Computed values

| crystal | space group | functional | theoretical E_g [eV] |
|---|---|---|---|
| Zn5Hg2S6Se | #44 | GGA-PBEsol | 0.5 |